* Hg4MgZnSe4Te2 (space group C222, orthorhombic): LAK (remark: doubtful: it includes the strain energy of another functional's geometry) energy of mixing from Hg2ZnSe2Te and Hg2MgSe2Te in the I-4m2 structure -0.028 meV/atom